rev-vdW-DF2 run on Ru(CH2C(CH)CH2)(CO)3 adsorbed on Ru(0001) precovered with 12.6 O per nm², periodic surface cell of 1.59 square nanometres finished: shortest ruthenium-ruthenium bond from adsorbate to surface = 2.70 Å, d_min(C–Ru), adsorbate C to surface Ru = 2.08 Å, longest Ru–C bond in the adsorbed species = 2.21 Å, d_max(C-C) within the adsorbate = 1.47 Å, adsorbate C–O bond length = 1.15 Å